Calculated properties

[r2SCAN+rVV10] orthorhombic CuGeO3 (Pmma), Co substituting for Ge, 1 in 6 (remark: not the ground state): substitution energy = 3.08 eV